First-principles data

Cs15NaAu16 [Fm-3m] by r2SCAN meta-GGA => ΔH_f -0.35 eV/atom
In₃₃As₂₈S₇ [R3, No. 146] by r2SCAN+rVV10 => ΔH_f -0.41 eV/atom
MnAs [P4/nmm, No. 129] by r2SCAN meta-GGA => ΔH_f -0.18 eV/atom; vs measured: MnAs (P63/mmc): formation enthalpy = -56.9 kJ/mol (298.15 K)
CuAuCdO [P4/nmm, No. 129] by r2SCAN meta-GGA => ΔH_f -0.64 eV/atom
Y₄O₅ [P-3m1, No. 164] by r2SCAN meta-GGA => ΔH_f -3.53 eV/atom
NbWO₄ [I4₁md, No. 109] by r2SCAN meta-GGA => ΔH_f -2.41 eV/atom
RbMnGa₃ [Pm-3m, No. 221] by r2SCAN meta-GGA => ΔH_f 0.00 eV/atom
Pa₂GeS [R-3m, No. 166] by r2SCAN meta-GGA => ΔH_f -1.16 eV/atom
YPSe₃ [P-1, No. 2] by r2SCAN+rVV10 => ΔH_f -1.10 eV/atom
MgScSbO5 [Cc] by r2SCAN+rVV10 => ΔH_f -2.70 eV/atom
Zr₂SnO₅ [P2₁/m, No. 11] by r2SCAN+rVV10 => ΔH_f -3.02 eV/atom
BaCu2Si2O7 [Pnma] by r2SCAN meta-GGA => ΔH_f -2.37 eV/atom